Calculated properties

Q: What does PET-OMat-S (machine-learned potential) give for WPdNi (Cmcm)?
A: The E_f is -0.06 eV/atom.

Task: estimate the PET-OMat-S (machine-learned potential) result for ZrGe2C3 (Imm2).
Answer: E_f 0.33 eV/atom

Q: What does optB88-vdW give for Ba4B2O6BrCl (P3m1) (remark: doubtful: it includes the strain energy of another functional's geometry)?
A: The E_f is -3.06 eV/atom.

Q: What does rSCAN give for SrIrAs (P63/mmc)?
A: The E_f is -0.78 eV/atom.

Q: What does LDA give for In2AlAs2Sb (P3m1) (remark: doubtful: it includes the strain energy of another functional's geometry)?
A: The E_f is -0.17 eV/atom.

Task: estimate the WC result for Cd4ZnS3Se2 (Imm2) (remark: doubtful: it includes the strain energy of another functional's geometry).
Answer: E_f -0.62 eV/atom

Task: estimate the r²SCAN+SOC result for SrLaLiSSe2 (Cmcm) (remark: doubtful: it includes the strain energy of another functional's geometry).
Answer: E_f -2.14 eV/atom

Task: estimate the r2SCAN result for Ca2Al2In (Immm).
Answer: E_f -0.32 eV/atom

Task: estimate the BEEF-vdW result for Ti3SnH (Pm-3m).
Answer: E_f -0.35 eV/atom

Task: estimate the r²SCAN+SOC result for Ag2TiSeTe2 (Cmc2_1).
Answer: E_f -0.46 eV/atom

Q: What does r²SCAN+D3(BJ)-ATM give for hexagonal BaBr2 (P-62m)?
A: The E_f is -2.75 eV/atom.
When BaBr2 (Pnma) is measured, the formation enthalpy is -757.3 kJ/mol, or -2.616 eV/atom (298 K).

Q: What does PBEsol give for RbYIn2Br6 (R3)?
A: The E_f is -1.48 eV/atom.

Q: What does HSE06 give for ordered In0.75Al0.25Sb0.5As0.5 (C2)?
A: The E_f is -0.32 eV/atom.

Task: estimate the MS-PBEl result for Ti2NbMo3N6 (R3) (remark: doubtful: it includes the strain energy of another functional's geometry).
Answer: E_f -0.80 eV/atom

Task: estimate the MS-B86bl result for half-Heusler ScPdBi (F-43m).
Answer: E_f -0.91 eV/atom

Task: estimate the r²SCAN+rVV10 result for ordered HfS0.5SeTe0.5 (P3m1) (remark: doubtful: it includes the strain energy of another functional's geometry).
Answer: E_f -1.48 eV/atom

Q: What does HSE06 give for ZnHgO2 (R-3m)?
A: The E_f is -0.82 eV/atom.

Q: What does r2SCAN give for CsCdYF6 (P312)?
A: The E_f is -3.42 eV/atom.

Task: estimate the HSE06 result for AlPS2Se2 (C2) (remark: doubtful: it includes the strain energy of another functional's geometry).
Answer: E_f -0.56 eV/atom

Q: What does PBEsol+D3(BJ) give for ordered In0.2Al0.8Sb (Cm)?
A: The E_f is -0.01 eV/atom.

Task: estimate the PBEsol result for aluminium tantalate (AlTaO4) (Cmmm).
Answer: E_f -2.98 eV/atom

Task: estimate the rVV10 result for ZrSe2Cl2 (C2/m).
Answer: E_f -1.43 eV/atom

Task: estimate the vdW-DF3-opt2 result for BiSbTe2I2 (Pm).
Answer: E_f -0.45 eV/atom

Q: What does PBEsol give for IrRuCuAl (F-43m)?
A: The E_f is -0.21 eV/atom.